Calculated properties

Within HSE06 ΔSCF, a Ge atom (bonded to 1 H at 1.67 Å, 2 Si at 2.37 Å and 1 Ge at 2.41 Å; bonded to the added H; 5.9 Å into the Si0.75Ge0.25 from the interface) at interstitial H (charge +1; 6.8 Å into the Si0.75Ge0.25 from the interface) in a stack of SiO2/strained-Si0.75Ge0.25(001) (in-plane lattice constant of Si) (remark: atoms' shifts narrowly missed their lab check; one small model of the interface; the alloy is an ordered stand-in) is found to have a core-level Ge 2p binding-energy shift (relative to the mean line inside the Si0.75Ge0.25 without the defect) of 1.10 eV.
Ge on Zr's site next to Sr on Zr's site in monoclinic ZrO2 (P21/c) (charge -2, atom: Ge with 6 O at 1.81 to 2.07 Å, part of the defect) was studied in HSE06 ΔSCF on r2SCAN geometries (remark: such values missed their lab check), where its core-level Ge 2p binding-energy shift (relative to Ge on Zr's site at charge 0) equals -0.45 eV.
The V_Ge-P_Ge associate in alpha-quartz GeO2 (charge -1, atom: Ge with 5 O at 1.77 to 1.94 Å, 3.1 Å from the defect) was studied in PBEsol ΔSCF on r2SCAN geometries (remark: such values missed their lab check), where its core-level Ge 2p binding-energy shift (relative to the perfect crystal) equals -0.69 eV.
Within PBEsol ΔSCF on HSE06 geometries, a Ge atom (bonded to 3 Ge at 2.46 to 2.51 Å; 0.0 Å from the defect's centre; 2.0 Å into the Ge from the interface) at a Ge dangling bond (backed by three Ge) (charge -1; 2.0 Å into the Ge from the interface) in a stack of GeO2 on Ge(001) (model 2) (remark: atoms' shifts narrowly missed their lab check; one small model of the interface) is found to have a core-level Ge 2p binding-energy shift (relative to the same atom without the defect) of -0.85 eV, an initial-state part of the Ge 2p shift (relative to the same atom without the defect) of -0.76 eV and a final-state (screening) part of the Ge 2p shift (relative to the same atom without the defect) of -0.09 eV.
Within PBEsol ΔSCF on r2SCAN geometries, the Ge_Y-Al_Y associate in bixbyite Y2O3 (charge -1, on the Y site with 6 O at 2.25 to 2.33 Å and the Y site with 6 O at 2.28 Å, atom: Ge with 3 O at 1.90 to 2.04 Å, part of the defect) (remark: such values missed their lab check) is found to have a core-level Ge 2p binding-energy shift (relative to Ge on Y's site at charge +1) of -1.83 eV.
The Sn_Ge-Sb_Ge associate in Ge (at the measured lattice, charge +1, atom: Ge with 3 Ge at 2.44 to 2.45 Å and 1 Sb at 2.61 Å, 2.6 Å from the defect) was studied in PBEsol ΔSCF on r2SCAN geometries (remark: such values missed their lab check; one k-point can split like atoms by about 0.3 eV), where its core-level Ge 2p binding-energy shift (relative to the perfect crystal) equals 0.39 eV.
A Ge atom (bonded to 3 Si at 2.40 to 2.67 Å and 1 Ge at 2.52 Å; 2.1 Å from the defect's centre; 6.0 Å into the Si0.5Ge0.5 from the interface) at a Ge vacancy (charge -2; 4.9 Å into the Si0.5Ge0.5 from the interface) in a stack of coherent Si0.5Ge0.5/Si(001) heterostructure with Si0.5Ge0.5 strained to the substrate was studied in PBEsol ΔSCF on HSE06 geometries (remark: atoms' shifts narrowly missed their lab check; one small model of the interface), where its core-level Ge 2p binding-energy shift (relative to the same atom without the defect) equals -0.77 eV, its initial-state part of the Ge 2p shift (relative to the same atom without the defect) equals -0.65 eV and its final-state (screening) part of the Ge 2p shift (relative to the same atom without the defect) equals -0.12 eV.